Relaxed structures from a DFT study of S on P's site at the P core of the 30° Shockley partial in GaP (F-43m)

They can include metastable forms and reference structures, such as a clean host or a free molecule. Learned potentials proposed many of the starting structures, and made any amorphous part.

The defect in the dipole's cell (Ga288P287S, charge -3), relaxed in r2SCAN:
576
Lattice="20.6184 -18.908 0.9328 19.5518 18.908 -0.8187 0 0 15.4207" pbc="T T T"
P 12.014 9.035 -0.362
Ga 27.63 9.862 -0.26
P 16.524 5.885 -0.193
Ga 18.754 6.669 -0.153
Ga 25.442 6.688 -0.193
P 18.741 9.031 -0.161
P 25.419 9.044 -0.191
Ga 14.257 9.814 -0.235
P 14.286 12.184 -0.204
Ga 23.283 3.537 -0.099
P 23.225 5.896 -0.147
Ga 20.97 9.821 -0.148
P 20.983 12.182 -0.109
Ga 16.53 12.965 -0.126
Ga 23.211 12.977 -0.126
P 23.246 15.335 -0.053
Ga 14.511 0.363 0.027
P 16.591 15.327 -0.039
Ga 18.834 16.129 -0.007
Ga 25.826 -2.744 0.22
Ga 12.451 -2.775 0.258
P 30.428 -3.447 0.382
Ga 10.304 -5.943 0.503
Ga 30.41 -5.837 0.469
P 10.276 -3.611 0.532
P 8.076 -6.708 0.598
Ga 5.921 -2.769 0.725
Ga 32.697 -2.702 0.825
P 6.041 -0.407 0.862
Ga 3.859 0.4 0.939
P 39.615 -0.41 1.076
Ga 37.425 0.395 1.127
P 32.87 -0.355 1.232
P 4.069 2.766 1.154
Ga 6.345 3.521 1.216
P 6.388 5.899 1.299
Ga 33.165 3.605 1.449
P 33.203 5.952 1.492
Ga 8.644 6.654 1.462
Ga 10.895 9.853 1.54
P 10.95 2.679 1.567
P 30.951 2.89 1.612
P 13.152 5.872 1.635
Ga 28.759 6.744 1.617
P 28.746 9.086 1.644
Ga 13.18 3.494 1.699
P 26.56 5.909 1.726
Ga 15.387 6.663 1.721
P 15.384 9.032 1.705
Ga 24.307 9.828 1.747
P 17.718 2.744 1.815
P 24.404 2.752 1.833
Ga 19.937 3.529 1.834
Ga 26.612 3.548 1.775
P 19.883 5.889 1.782
Ga 22.105 6.677 1.78
P 22.084 9.035 1.776
Ga 17.62 9.817 1.764
P 17.642 12.181 1.803
P 24.309 12.18 1.786
Ga 19.876 12.972 1.828
P 28.889 -0.387 1.878
Ga 11.119 0.313 1.898
Ga 17.853 0.384 1.948
Ga 24.533 0.393 1.93
P 19.928 15.333 1.909
Ga 22.163 16.139 1.899
P 15.657 -0.406 1.972
P 22.325 -0.401 1.964
P 18.005 -16.143 2.126
Ga 20.232 -15.346 2.094
P 20.236 -3.544 2.099
Ga 15.765 -2.762 2.112
Ga 22.455 -2.758 2.1
P 20.296 -12.983 2.166
Ga 15.866 -12.181 2.227
Ga 22.53 -12.196 2.174
P 22.551 -9.832 2.198
Ga 24.788 -9.05 2.237
Ga 18.091 -9.043 2.204
P 18.071 -6.687 2.187
P 24.78 -6.686 2.21
Ga 20.291 -5.902 2.167
P 13.568 -3.562 2.19
P 26.974 -3.533 2.189
Ga 29.206 -2.707 2.232
Ga 30.941 0.632 2.241
P 15.872 -9.828 2.252
Ga 13.616 -5.91 2.254
Ga 27.016 -5.896 2.276
P 29.279 -9.865 2.367
Ga 11.424 -9.059 2.375
P 11.411 -6.72 2.41
P 31.535 -6.669 2.431
Ga 6.976 -5.927 2.549
Ga 9.195 -2.763 2.493
Ga 33.787 -5.915 2.646
P 6.991 -3.59 2.616
P 33.84 -3.55 2.735
Ga 36.108 -2.78 2.831
Ga 7.217 0.371 2.794
P 2.741 -0.399 2.857
Ga 0.546 0.399 2.909
P 9.293 -0.523 3.004
P 36.333 -0.421 3.039
Ga 34.143 0.36 3.134
P 7.462 2.733 3.148
P 34.247 2.75 3.332
Ga 9.757 3.439 3.429
P 9.764 5.841 3.419
Ga 32.096 6.741 3.436
P 29.858 6.028 3.547
Ga 12.003 6.653 3.535
P 12.015 9.04 3.495
Ga 29.886 3.706 3.55
Ga 14.256 9.822 3.621
Ga 27.636 9.85 3.594
P 14.355 2.725 3.665
P 27.726 2.764 3.696
Ga 16.573 3.523 3.723
P 16.527 5.888 3.664
P 23.227 5.894 3.707
Ga 18.756 6.671 3.703
Ga 25.445 6.691 3.66
P 18.743 9.033 3.694
P 25.42 9.045 3.664
Ga 20.971 9.823 3.708
P 14.282 12.194 3.654
P 20.985 12.183 3.746
Ga 16.527 12.97 3.734
Ga 23.213 12.981 3.728
Ga 27.803 0.38 3.822
P 21.069 2.745 3.773
Ga 23.281 3.534 3.755
P 16.583 15.332 3.827
P 23.254 15.338 3.802
P 12.365 -0.427 3.861
P 18.989 -0.4 3.889
P 25.609 -0.401 3.895
Ga 14.538 0.362 3.899
Ga 21.194 0.387 3.877
Ga 18.829 16.132 3.852
P 21.332 -16.139 4.011
Ga 23.58 -15.348 4.022
P 16.894 -3.546 4.045
P 23.59 -3.546 4.05
Ga 19.102 -2.757 4.013
Ga 16.903 -15.35 4.071
P 16.964 -12.986 4.138
P 23.644 -12.981 4.098
Ga 19.187 -12.197 4.102
P 19.203 -9.835 4.127
Ga 21.431 -9.049 4.123
P 21.415 -6.688 4.102
Ga 16.948 -5.9 4.113
Ga 23.645 -5.905 4.124
Ga 12.444 -2.77 4.12
Ga 25.818 -2.752 4.083
Ga 25.893 -12.208 4.155
P 25.917 -9.833 4.174
Ga 14.757 -9.04 4.188
P 14.736 -6.691 4.176
P 28.173 -6.665 4.228
P 30.441 -3.444 4.232
P 12.541 -9.825 4.286
Ga 28.163 -9.048 4.272
Ga 30.415 -5.835 4.322
Ga 10.308 -5.94 4.367
P 10.276 -3.62 4.383
P 8.082 -6.718 4.454
Ga 5.929 -2.753 4.571
Ga 32.732 -2.734 4.668
P 6.041 -0.392 4.7
Ga 31.006 0.628 4.723
Ga 3.868 0.402 4.8
P 39.595 -0.405 4.941
Ga 37.393 0.394 5.007
P 4.069 2.77 5.011
P 33.052 -0.413 5.079
Ga 6.342 3.535 5.07
P 6.386 5.909 5.158
Ga 33.184 3.611 5.28
P 33.209 5.957 5.338
Ga 8.643 6.66 5.316
P 10.936 2.675 5.405
P 30.986 2.873 5.428
Ga 10.894 9.856 5.396
Ga 13.169 3.484 5.549
P 13.149 5.867 5.489
Ga 28.755 6.751 5.5
P 28.745 9.09 5.513
Ga 26.603 3.552 5.612
P 19.885 5.89 5.637
P 26.556 5.912 5.583
Ga 15.383 6.66 5.575
Ga 22.107 6.677 5.634
P 15.383 9.03 5.559
P 22.085 9.036 5.631
Ga 17.62 9.814 5.619
Ga 24.308 9.829 5.602
P 24.311 12.182 5.641
P 29.062 -0.338 5.725
Ga 11.06 0.292 5.682
P 17.722 2.744 5.672
P 24.397 2.752 5.689
Ga 19.94 3.53 5.69
P 17.644 12.177 5.656
Ga 19.878 12.971 5.681
Ga 22.165 16.139 5.75
P 15.679 -0.406 5.838
P 22.303 -0.403 5.826
Ga 17.869 0.385 5.808
Ga 24.502 0.392 5.806
P 19.931 15.331 5.761
P 17.998 -16.143 5.984
Ga 20.228 -15.347 5.95
P 20.295 -12.983 6.021
Ga 22.531 -12.196 6.029
P 18.069 -6.686 6.041
Ga 20.289 -5.902 6.022
P 13.572 -3.564 6.045
P 20.232 -3.545 5.954
P 26.996 -3.516 6.042
Ga 15.768 -2.762 5.969
Ga 22.45 -2.76 5.957
Ga 15.871 -12.177 6.079
P 15.872 -9.825 6.105
P 22.554 -9.83 6.052
Ga 18.091 -9.042 6.059
Ga 24.792 -9.047 6.092
P 24.787 -6.68 6.065
Ga 13.617 -5.91 6.112
Ga 27.026 -5.884 6.131
Ga 29.234 -2.676 6.081
P 29.279 -9.86 6.223
Ga 11.425 -9.061 6.236
P 11.416 -6.727 6.27
P 31.533 -6.666 6.289
Ga 9.206 -2.758 6.345
Ga 6.978 -5.921 6.398
Ga 33.784 -5.911 6.511
P 6.996 -3.583 6.465
P 33.829 -3.546 6.612
Ga 7.215 0.357 6.638
Ga 36.092 -2.767 6.696
P 2.743 -0.4 6.709
Ga 0.555 0.4 6.759
P 9.3 -0.52 6.917
P 36.268 -0.403 6.927
Ga 34.059 0.421 7.05
P 7.457 2.727 6.998
P 34.234 2.787 7.197
Ga 9.75 3.437 7.27
P 9.762 5.84 7.27
Ga 32.095 6.721 7.289
P 12.015 9.038 7.349
Ga 29.891 3.598 7.385
P 29.874 5.953 7.393
Ga 12.001 6.65 7.388
P 14.35 2.72 7.516
P 27.706 2.777 7.541
P 16.525 5.886 7.518
Ga 25.442 6.688 7.518
P 18.742 9.033 7.55
P 25.419 9.044 7.52
Ga 14.257 9.817 7.475
Ga 27.63 9.863 7.45
P 14.287 12.186 7.507
Ga 27.875 0.424 7.616
P 21.07 2.745 7.631
Ga 16.568 3.52 7.576
Ga 23.283 3.537 7.612
P 23.225 5.896 7.563
Ga 18.754 6.67 7.557
Ga 20.971 9.823 7.562
P 20.984 12.183 7.601
Ga 16.53 12.967 7.585
Ga 23.212 12.981 7.581
P 12.357 -0.434 7.687
P 25.663 -0.39 7.722
Ga 21.189 0.386 7.742
P 16.592 15.328 7.672
P 23.252 15.337 7.656
Ga 18.835 16.13 7.703
P 18.99 -0.402 7.754
Ga 14.529 0.356 7.751
P 21.334 -16.138 7.865
Ga 16.903 -15.345 7.931
Ga 23.579 -15.346 7.875
P 16.895 -3.55 7.902
P 23.596 -3.541 7.902
Ga 19.102 -2.759 7.87
Ga 25.825 -2.744 7.93
P 16.963 -12.982 7.994
P 23.644 -12.98 7.954
Ga 19.188 -12.195 7.958
Ga 25.892 -12.203 8.012
P 19.204 -9.833 7.982
P 25.916 -9.831 8.031
Ga 14.755 -9.048 8.044
Ga 21.432 -9.047 7.977
P 14.735 -6.698 8.032
P 21.418 -6.686 7.956
Ga 16.947 -5.904 7.969
Ga 23.648 -5.902 7.977
Ga 12.448 -2.767 7.972
P 12.54 -9.842 8.142
Ga 28.162 -9.049 8.129
P 28.17 -6.666 8.086
P 30.428 -3.446 8.092
Ga 10.309 -5.942 8.221
Ga 30.411 -5.836 8.18
P 10.28 -3.624 8.237
P 8.079 -6.709 8.307
Ga 5.928 -2.756 8.419
Ga 32.697 -2.701 8.535
P 6.033 -0.394 8.553
Ga 3.861 0.4 8.655
P 39.619 -0.409 8.787
Ga 37.428 0.395 8.838
P 32.87 -0.355 8.943
P 4.066 2.768 8.865
Ga 6.34 3.532 8.918
P 6.385 5.906 9.014
P 10.929 2.669 9.247
Ga 33.165 3.605 9.159
P 33.203 5.952 9.201
Ga 8.644 6.652 9.171
P 30.952 2.89 9.322
P 13.146 5.861 9.342
Ga 28.759 6.742 9.327
Ga 10.894 9.853 9.251
Ga 13.165 3.476 9.399
P 26.559 5.908 9.437
Ga 15.38 6.657 9.429
P 15.381 9.028 9.415
P 28.747 9.083 9.354
Ga 11.018 0.279 9.476
P 17.718 2.742 9.526
P 24.404 2.751 9.544
Ga 19.936 3.529 9.545
Ga 26.612 3.547 9.486
P 19.882 5.889 9.493
Ga 22.105 6.677 9.491
P 22.084 9.035 9.486
Ga 17.618 9.814 9.474
Ga 24.306 9.828 9.456
P 17.641 12.179 9.514
P 24.309 12.181 9.495
Ga 19.875 12.971 9.537
P 28.888 -0.387 9.588
Ga 24.533 0.392 9.641
P 19.927 15.332 9.619
Ga 22.162 16.138 9.604
P 15.673 -0.409 9.692
P 22.325 -0.401 9.676
Ga 17.862 0.383 9.665
P 18.006 -16.143 9.836
Ga 20.232 -15.346 9.805
P 20.236 -3.544 9.809
Ga 15.768 -2.764 9.823
Ga 22.455 -2.758 9.811
P 20.297 -12.983 9.876
Ga 15.866 -12.181 9.937
Ga 22.531 -12.196 9.884
P 22.551 -9.832 9.908
Ga 24.789 -9.051 9.949
Ga 18.091 -9.043 9.914
P 18.071 -6.687 9.897
P 24.78 -6.686 9.922
Ga 20.291 -5.902 9.877
P 13.573 -3.568 9.898
P 26.974 -3.533 9.899
Ga 29.206 -2.707 9.942
P 15.871 -9.828 9.962
Ga 13.618 -5.913 9.966
Ga 27.016 -5.896 9.988
Ga 30.941 0.632 9.951
P 29.28 -9.866 10.08
Ga 11.426 -9.067 10.087
P 11.417 -6.731 10.122
P 31.535 -6.669 10.143
Ga 9.201 -2.758 10.183
Ga 6.977 -5.925 10.252
P 6.994 -3.587 10.316
Ga 33.787 -5.915 10.357
P 33.84 -3.55 10.445
Ga 36.108 -2.781 10.542
Ga 7.222 0.351 10.478
P 2.74 -0.4 10.572
Ga 0.546 0.399 10.625
P 36.333 -0.421 10.75
P 9.303 -0.528 10.775
Ga 34.144 0.36 10.845
P 7.453 2.719 10.848
P 34.247 2.75 11.043
Ga 9.745 3.414 11.117
P 9.764 5.823 11.129
Ga 32.097 6.737 11.147
Ga 12 6.644 11.241
P 12.013 9.034 11.204
Ga 29.886 3.705 11.261
P 29.858 6.027 11.257
Ga 14.254 9.818 11.331
Ga 27.635 9.846 11.303
P 14.345 2.712 11.37
P 27.727 2.763 11.406
Ga 16.564 3.516 11.431
P 16.523 5.882 11.372
P 23.227 5.894 11.417
Ga 18.752 6.668 11.412
Ga 25.444 6.69 11.37
P 18.74 9.03 11.404
P 25.419 9.044 11.373
Ga 20.97 9.821 11.417
P 14.281 12.19 11.364
Ga 16.525 12.968 11.444
Ga 23.211 12.978 11.434
P 12.343 -0.445 11.529
Ga 27.802 0.38 11.532
P 21.069 2.745 11.483
Ga 23.281 3.534 11.465
P 20.983 12.181 11.455
P 16.582 15.331 11.537
P 23.249 15.335 11.51
P 18.993 -0.401 11.607
P 25.609 -0.401 11.606
Ga 14.521 0.346 11.603
Ga 21.197 0.386 11.591
Ga 18.827 16.131 11.562
P 21.332 -16.139 11.723
Ga 23.58 -15.348 11.731
Ga 19.104 -2.758 11.725
Ga 16.903 -15.35 11.781
P 16.964 -12.986 11.848
P 23.643 -12.981 11.811
Ga 19.187 -12.197 11.812
P 19.203 -9.835 11.838
Ga 21.43 -9.049 11.833
P 21.415 -6.688 11.812
Ga 16.95 -5.902 11.825
Ga 23.644 -5.905 11.834
P 16.896 -3.548 11.758
P 23.59 -3.546 11.761
Ga 12.462 -2.772 11.829
Ga 25.817 -2.752 11.794
Ga 25.893 -12.208 11.868
P 25.917 -9.834 11.888
Ga 14.758 -9.042 11.9
P 14.738 -6.694 11.888
P 28.172 -6.667 11.94
P 30.441 -3.444 11.943
P 12.543 -9.83 11.999
Ga 28.163 -9.05 11.984
Ga 30.414 -5.836 12.033
Ga 10.31 -5.958 12.073
P 10.287 -3.633 12.072
P 8.08 -6.72 12.159
Ga 5.923 -2.763 12.263
Ga 32.731 -2.735 12.378
P 6.045 -0.4 12.402
Ga 31.006 0.628 12.432
Ga 3.865 0.4 12.513
P 39.593 -0.407 12.653
Ga 37.391 0.394 12.718
P 4.071 2.767 12.722
P 33.053 -0.413 12.789
Ga 6.346 3.525 12.771
P 6.388 5.899 12.872
Ga 33.184 3.61 12.991
P 33.21 5.955 13.05
Ga 8.645 6.648 13.025
P 10.921 2.649 13.122
P 30.986 2.873 13.138
Ga 10.894 9.852 13.106
P 13.141 5.855 13.197
Ga 28.755 6.75 13.21
P 28.745 9.089 13.223
Ga 13.168 3.471 13.257
Ga 26.604 3.552 13.322
P 19.883 5.889 13.347
P 26.556 5.912 13.293
Ga 15.379 6.652 13.284
Ga 22.106 6.676 13.344
P 15.38 9.023 13.269
P 22.084 9.035 13.341
Ga 17.617 9.81 13.329
Ga 24.307 9.826 13.312
P 24.307 12.181 13.35
P 29.062 -0.338 13.435
Ga 11.168 0.292 13.408
P 17.719 2.742 13.38
P 24.398 2.752 13.399
Ga 19.938 3.528 13.4
P 17.642 12.174 13.366
Ga 19.876 12.969 13.391
P 15.668 -0.409 13.547
P 22.306 -0.403 13.539
Ga 17.863 0.384 13.52
Ga 24.504 0.392 13.518
P 19.929 15.329 13.471
Ga 22.163 16.136 13.459
P 17.997 -16.144 13.695
Ga 20.228 -15.347 13.661
P 20.295 -12.983 13.732
Ga 22.53 -12.196 13.739
Ga 20.29 -5.903 13.733
P 20.233 -3.545 13.665
Ga 15.771 -2.764 13.681
Ga 22.451 -2.76 13.668
Ga 15.871 -12.178 13.79
P 15.873 -9.826 13.817
P 22.553 -9.83 13.763
Ga 18.092 -9.043 13.77
Ga 24.791 -9.046 13.803
P 18.071 -6.687 13.753
P 24.787 -6.679 13.776
Ga 13.619 -5.915 13.824
Ga 27.026 -5.884 13.841
P 13.575 -3.568 13.757
P 26.996 -3.516 13.752
Ga 29.234 -2.676 13.791
P 29.28 -9.869 13.934
Ga 11.426 -9.066 13.947
P 11.417 -6.73 13.98
P 31.532 -6.669 13.999
Ga 9.195 -2.88 14.029
Ga 6.976 -5.936 14.105
Ga 33.783 -5.913 14.221
P 6.97 -3.589 14.173
P 33.828 -3.548 14.322
Ga 36.091 -2.769 14.406
S 9.236 -0.592 14.426
P 2.74 -0.403 14.419
Ga 7.143 0.365 14.357
Ga 0.552 0.4 14.47
P 36.265 -0.403 14.638
P 7.476 2.709 14.707
Ga 34.058 0.421 14.76
P 34.234 2.786 14.908
Ga 9.77 3.428 15.002
P 9.764 5.83 14.985
Ga 32.095 6.721 15
Ga 29.891 3.598 15.096
P 29.874 5.953 15.103
Ga 12.004 6.646 15.099
P 14.348 2.724 15.228
Ga 27.877 0.424 15.327
P 21.07 2.745 15.34
P 27.707 2.777 15.252
Ga 16.571 3.52 15.286
P 12.32 -0.43 15.43
P 25.664 -0.39 15.433
P 18.988 -0.402 15.463
Ga 21.188 0.387 15.452
P 21.334 -16.139 15.575
Ga 16.903 -15.345 15.641
Ga 23.58 -15.347 15.586
P 16.895 -3.55 15.614
P 23.597 -3.54 15.613
Ga 19.103 -2.76 15.581
P 16.963 -12.982 15.705
P 23.643 -12.981 15.665
Ga 19.187 -12.195 15.669
Ga 25.891 -12.207 15.722
P 19.204 -9.833 15.693
P 25.916 -9.833 15.741
Ga 21.432 -9.047 15.688
P 14.736 -6.699 15.744
P 21.418 -6.686 15.667
Ga 16.948 -5.905 15.68
Ga 23.648 -5.901 15.688
Ga 28.162 -9.051 15.837
Ga 14.755 -9.049 15.755
P 28.17 -6.668 15.795
P 12.54 -9.842 15.854
